[r2SCAN meta-GGA] La4AgAl (P4/mmm), neutral La vacancy (next to 1 Ag, 4 Al and 9 La), 24-atom cell: average outward movement of the atoms coordinating the defect site = -0.006 Å, maximum change in position of a host atom = 1.662 Å
[HSE06 hybrid DFT] Sr3MnFeO7 (No. 107), N dopant on an O site (next to 1 Fe and 1 Mn), 1 out of 28 (remark: doubtful): net spin magnetic moment per cell = 27 μ_B
[HISS] BaAu4As2(100) surface (No. 12), d_slab = 4.0 Å: theoretical band gap E_g = 0.00 eV
[optB88-vdW] Au2Zn2In(100) surface (No. 139), d_slab = 9.2 Å: DOS near E_F (about ±0.2 eV) = 0.360 states/eV per atom
[SevenNet-l3i5 (machine-learned potential)] FeCo2Pt5Ni2 (No. 123): B_0 = 254 GPa
[rVV10] 2H-NbS2 (No. 194), Ir dopant on a Nb site, 1 out of 8: ΔE_sub = 1.78 eV
[rev-vdW-DF2] MgPt2In (I4/mmm), neutral Pt-on-Mg antisite, 32-atom cell, from the pure elements: formation energy = 0.86 eV
[HSE06 hybrid DFT] Mg2CdZnSe4(010) surface (No. 8), d_slab = 6.3 Å: ionization energy = 6.54 eV
[DFT-LDA] Zr6ZnSb2 (P-62m), (10-10) surface, 13.2 Å film: vacuum work function = 4.00 eV
[HSE03] CsRbPdS2 (No. 44): electron band mass = 0.97 m_e
[HSE06 hybrid DFT] La2MnIr3 (No. 166), neutral Ir vacancy, 24-site supercell, all Δμ = 0 relative to the elemental phases (remark: doubtful: it includes the strain energy of another functional's geometry): formation energy = 2.42 eV
[HSE06 hybrid DFT] In3Ga3P2Sb4 (No. 8), neutral P vacancy (site 1 of 2), 36-site supercell, all Δμ = 0 relative to the elemental phases (remark: doubtful: it includes the strain energy of another functional's geometry): formation energy = 2.09 eV
[SCAN] HfNbTi2O8 (Pmm2), neutral Ti vacancy (site 2 of 2), 24-atom cell, from the pure elements (remark: doubtful: it includes the strain energy of another functional's geometry): formation energy = 10.09 eV
[GGA-PBEsol] MgInAlTe4 (I-4), Ti substituting for In, 1 in 5: ΔE_sub = 0.26 eV
[HSE06 hybrid DFT] RbK2I3 (No. 71): a = 5.118 Å, unit cell dimension b = 7.261 Å, unit-cell edge length c = 15.38 Å, D_calc = 3.164 g/cm^3, mean nearest-neighbour distance = 3.582 Å, shortest nearest-neighbor distance = 3.561 Å
[r2SCAN+D3(BJ)-ATM] Ag2ZnSiO4 (Pc), Rh substituting for Zn, 1 in 4 (remark: doubtful: it includes the strain energy of another functional's geometry): ΔE_sub = 3.96 eV
[r2SCAN+D3(BJ)-ATM] CaNbBi2O8 (Cmmm), (010) surface, 10.7 Å film: vacuum work function = 6.03 eV
[BEEF-vdW] V4ZnAlC2 (No. 187): DOS near E_F (about ±0.2 eV) = 0.615 states/eV per atom
[HSE12s] ZrNbRuC(11-20) surface (No. 187), d_slab = 7.8 Å: theoretical band gap E_g = 0.00 eV
[PET-OMat-S (machine-learned potential)] La2Rh2Ga (No. 64): isotropic shear modulus μ (Hill approximation) = 15.83 GPa, Young's modulus (Voigt–Reuss–Hill average) = 44.58 GPa, ν (Hill average) = 0.408, longitudinal wave speed c_L in a polycrystal = 3.528 km/s, transverse acoustic velocity v_T in polycrystalline form = 1.390 km/s, Debye temperature from elastic constants = 166.3 K
[GAM] BaPbHgO2Br2 (No. 8), Li dopant on a Hg site, 1 out of 4: net spin magnetic moment per cell = 1 μ_B, largest on-site spin moment = 0.165 μ_B
[HISS] Cs2AgCuO4 (Amm2), (010) surface, 7.8 Å film (remark: doubtful: it includes the strain energy of another functional's geometry): surface formation energy = 0.18 J/m^2
[GGA-PBEsol] BaAg2Al (R-3m), (10-10) surface, 7.9 Å film: DOS near E_F (about ±0.2 eV) = 0.619 states/eV per atom
[r2SCAN meta-GGA] Ti2Nb3Ge3 (No. 193), Hf dopant on a Ti site, 1 out of 8: a = 7.642 Å, unit-cell edge length c = 5.205 Å, mean distance between the dopant and its 8 nearest neighbours = 2.709 Å, relative variation of the volume per atom = 1.136 %